Calculated properties

the gas-phase dissociation OiPr⁺ (rearranged) → MeCHO + CH3⁺ (parent molecule: isopropoxyl radical) was studied in ωB97M-V//ωB97X-D3(BJ) (remark: not checked against measurements), where its E_diss at 0 K equals 4.47 eV.
Within ωB97M-V//ωB97X-D3(BJ), the gas-phase dissociation Mn(MeCp)(CO)3⁺ → Mn(CO)3⁺ + MeCp (remark: not checked against measurements; the double hybrid and the other functionals disagree) is found to have an E_diss at 0 K of 3.63 eV.
the gas-phase dissociation TiCpCl2⁻ → TiCpCl⁻ + Cl was studied in ωB97M-V//ωB97X-D3(BJ) (remark: not checked against measurements; a ground state's spin is unsure), where its E_diss at 0 K equals 5.45 eV.
gas-phase O⁻ elimination from MoO₂Cl₂(OH₂)⁻ (a complex of weakly interacting fragments) to form MoOCl₂(OH₂) was studied in ωB97M-V//ωB97X-D3(BJ) (remark: not checked against measurements), where its E_diss at 0 K equals 6.66 eV.
Within ωB97M-V//ωB97X-D3(BJ), the gas-phase dissociation Ir(EtCp)(CO)2⁻ → Ir(CO)2⁻ + EtCp (remark: not checked against measurements; far from the other functionals) is found to have an E_diss at 0 K of 2.47 eV.
Within ωB97M-V//ωB97X-D3(BJ), the gas-phase dissociation iPr-amd⁺ (rearranged) → (CH3)2CHNCNCH(CH3)2 + CH3⁺ (parent molecule: the neutral radical of the N,N'-diisopropylacetamidinato ligand) (remark: not checked against measurements) is found to have an E_diss at 0 K of 5.31 eV.
the gas-phase dissociation dmap⁻ → (CH3)2NCH2C(O)CH3 + H⁻ (parent molecule: 1-dimethylamino-2-propoxyl radical) was studied in ωB97M-V//ωB97X-D3(BJ) (remark: not checked against measurements), where its E_diss at 0 K equals 1.64 eV.
the gas-phase dissociation GaCl2(NHtBu)⁻ → GaCl2 + NHtBu⁻ was studied in ωB97M-V//ωB97X-D3(BJ) (remark: not checked against measurements), where its E_diss at 0 K equals 3.89 eV.
the formation of MnCl₂⁺ by gas-phase elimination of atomic O from the rearranged molecular ion MnOCl₂⁺ was studied in ωB97M-V//ωB97X-D3(BJ) (remark: not checked against measurements; unsure, as CCSD(T) disagrees), where its E_diss at 0 K equals 2.66 eV.
the dissociation of gaseous TaCl₄⁺ into TaCl₃ and Cl⁺ was studied in ωB97M-V//ωB97X-D3(BJ) (remark: not checked against measurements; a ground state's spin is unsure; spin-contaminated), where its E_diss at 0 K equals 10.00 eV.
the gas-phase dissociation InEt(hmds)⁺ → InEt + hmds⁺ (rearranged) (hmds: bis(trimethylsilyl)amido) was studied in ωB97M-V//ωB97X-D3(BJ) (remark: not checked against measurements), where its E_diss at 0 K equals 2.08 eV.
the gas-phase dissociation CuS⁻ → Cu + S⁻ was studied in ωB97M-V//ωB97X-D3(BJ) (remark: not checked against measurements), where its E_diss at 0 K equals 2.74 eV.
the dissociation of gaseous VOF₃⁺ into VF₃ and O⁺ was studied in ωB97M-V//ωB97X-D3(BJ) (remark: not checked against measurements; unsure, as CCSD(T) disagrees), where its E_diss at 0 K equals 5.96 eV.
Within ωB97M-V//ωB97X-D3(BJ), the gas-phase dissociation Mg(EtCp)2⁺ → Mg(EtCp) + EtCp⁺ (remark: not checked against measurements; a ground state's spin is unsure) is found to have an E_diss at 0 K of 3.88 eV.
the unimolecular decomposition TaCl₅(OH₂)⁻ → Cl⁻ + TaCl₄(OH₂) in vacuum was studied in ωB97M-V//ωB97X-D3(BJ) (remark: not checked against measurements), where its E_diss at 0 K equals 2.54 eV.
Within ωB97M-V//ωB97X-D3(BJ), the gas-phase dissociation AlCl2(SMe)⁻ → AlCl2 + SMe⁻ (remark: not checked against measurements) is found to have an E_diss at 0 K of 2.99 eV.